We ran DFT-PBEsol on tetragonal GaFe [P4/mmm, tetragonal] (constrained to the PtFe lattice) and found that its mean NN distance is 2.642 angstrom and its mean bond length between the Ga site and its 12 nearest neighbours is 2.661 angstrom.